Nb3CAs (space group Cmcm) by PET-MAD-S 1.6 (machine-learned potential) -> arithmetic mean of the Voigt and Reuss shear moduli 81.50 GPa, Young's modulus E in the Hill approximation 212.8 GPa, νH 0.305, vL (polycrystal) 5.952 km/s, transverse sound velocity vt of the polycrystalline aggregate 3.150 km/s, Debye temperature from elastic constants 427.1 K
monoclinic Sc₂Ge₂Se₅ (space group #8), (010) facet, 8.2 Å film by HSE06 -> specific surface energy 0.26 J/m2
monoclinic ZnCN₂ (space group #5), Ca-for-Zn substitution (Ca(Zn)), 1 in 8 by PET-OMat-S+D3(BJ) (machine-learned potential) -> substitutional energy -2.80 eV
cubic Zr₄Co₇Ge₆ (space group #229), Sr-for-Zr substitution (Sr(Zr)), 1 in 8 by HSE06 -> substitutional energy 2.28 eV
Zr2S3Te (space group C2/m), Br substituting for S (site 2 of 3), 1 in 18 by rVV10 -> N(E) within ~0.4 eV of EF 0.307 states/eV per atom
triclinic AlIn₅Ga₆O₁₈ (space group #1) by PBEsol -> median of the energy distribution of optical transitions 8.303 eV, mixing energy relative to InGaO₃ and AlGaO₃ in the P61 structure 8.720 meV per atom
cubic TiMnRhSn (space group #216), neutral vacant Sn site (Va(Sn)), 32-atom cell by HLE16 (remark: doubtful: the moment doesn't fit the electron count, so bands are partly filled on this k-mesh) -> net μ_spin per cell 25.32 Bohr magnetons, maximum site-projected spin moment 3.974 Bohr magnetons
tetragonal ErTiGe (space group #129), (001) facet, 7.6 Å film by r²SCAN+SOC (remark: doubtful: it includes the strain energy of another functional's geometry) -> specific surface energy 0.66 J/m2
O'3-NaNiO₂, (100) facet, 5.0 Å film by r2SCAN -> ionization energy 6.41 eV
orthorhombic Ti₃TaMo₈ (space group #71), (001) facet, 14.3 Å film by SG4 -> N(E) within ~0.2 eV of EF 0.994 states/eV per atom
CaMgAgInSe4 (space group I-4) by SCAN (remark: doubtful: it includes the strain energy of another functional's geometry) -> mixing energy relative to Mg₂AgInSe₄ and Ca₂AgInSe₄ in the I-42m structure -1.848 meV per atom
monoclinic Ni₃Ge₄ (space group #12), (001) facet, 9.3 Å film by LDA -> workfunction 4.44 eV
cubic Ca₃GaN (space group #221), neutral vacant N site (Va(N)), 35-atom cell, from the pure elements by PBEsol -> energy of formation 1.70 eV
hexagonal Mo₂P₃ (space group #187) by AM05 -> N(E) within ~0.4 eV of EF 0.216 states/eV per atom
monoclinic Pd₂Au₃Cu (space group #12), Co-for-Pd substitution (Co(Pd)) (site 1 of 3), 1 in 12 by r2SCAN (remark: doubtful) -> substitutional energy 0.63 eV
tetragonal FePdP (space group #129), (100) facet, 5.4 Å film by HSE06 -> N(E) within ~0.2 eV of EF 0.344 states/eV per atom, near-EF spin polarization 50.72 %, maximum site-projected spin moment 2.951 Bohr magnetons
SrGaAlSe4 (space group P4/nbm), (101) surface, 7.2 Å film by HSE12 (remark: doubtful: it includes the strain energy of another functional's geometry) -> specific surface energy 0.59 J/m2
La2Au3AgSi4 (space group P-4m2), In substituting for Au (5-fold site), 1 in 12 by HSE06 -> N(E) within ~0.4 eV of EF 0.246 states/eV per atom
rhombohedral CsYIn₂Br₆ (space group #146), neutral native In interstitial (Inᵢ), 30-atom cell, from the pure elements by PBEsol -> energy of formation 1.83 eV
Sc₂NiAl₄Si₂, (001)-oriented film, about 9 Å thick (on the ordered crystal's own axes), with Hf for the outermost Sc by optB88-vdW -> N(E) within ~0.2 eV of EF 0.482 states/eV per atom
tetragonal CoCuP (space group #129) by r2SCAN -> a-axis lattice constant 3.354 angstrom, c lattice constant 6.050 angstrom, density 7.488 g/cc, ⟨dNN⟩ 2.200 angstrom, mean Cu–neighbor distance (8 nearest neighbors) 2.387 angstrom
tetragonal CsNaMg₂Sb₂ (space group #99), neutral vacant Sb site (Va(Sb)) (site 2 of 2), 24-atom cell, from the pure elements by PET-MAD-S 1.6 (machine-learned potential) -> energy of formation 3.31 eV
MoGeO4 (space group I41md), neutral Ge vacancy, 24-atom cell by HSE06 -> N(E) within ~0.4 eV of EF 0.005 states/eV per atom, net μ_spin per cell 4 Bohr magnetons, maximum site-projected spin moment 1.229 Bohr magnetons
trigonal InSb (space group #156), Sc-for-In substitution (Sc(In)), 1 in 18 by r2SCAN -> substitutional energy -0.75 eV
Cd3Se2Te (space group I-4m2), neutral Te-on-Se antisite, 30-atom cell by RS-DDH -> computed largest gap near EF 1.468 eV, computed occupied-unoccupied gap 1.468 eV
monoclinic Hf₃TaS₂Te₆ (space group #10) by LDA -> computed VBM–CBM gap 0.00 eV
B2 NiAl, Cr-for-Ni substitution (Cr(Ni)), 6.25% Cr by PBEsol -> N(E) within ~0.4 eV of EF 0.522 states/eV per atom, near-EF spin polarization -6.56 %, net μ_spin per cell 1.069 Bohr magnetons, maximum site-projected spin moment 0.960 Bohr magnetons
hexagonal CoNiAs (space group #189), (10-10) facet, 20.8 Å film by HSE06 (remark: doubtful: it includes the strain energy of another functional's geometry) -> specific surface energy 1.78 J/m2
orthorhombic RbKAu₂ (space group #38) by PBEsol -> arithmetic mean of the Voigt and Reuss shear moduli 8.49 GPa, Young's modulus E in the Hill approximation 22.01 GPa, νH 0.296, vL (polycrystal) 2.117 km/s, transverse sound velocity vt of the polycrystalline aggregate 1.141 km/s, Debye temperature from elastic constants 118.2 K
monoclinic Al₈N₇P (space group #8), neutral vacant Al site (Va(Al)) (site 2 of 8), 32-atom cell by r2SCAN (remark: doubtful) -> net μ_spin per cell 0.000 Bohr magnetons, maximum site-projected spin moment 0.000 Bohr magnetons
hexagonal CuNiO₂ (space group #194) by r2SCAN -> N(E) within ~0.4 eV of EF 0.420 states/eV per atom, near-EF spin polarization 94.64 %, maximum site-projected spin moment 1.080 Bohr magnetons
Sr2CoWO6 (space group I4/m), (100) surface, 8.3 Å film by LDA (remark: not the ground state) -> N(E) within ~0.2 eV of EF 0.465 states/eV per atom, near-EF spin polarization -99.77 %, maximum site-projected spin moment 2.523 Bohr magnetons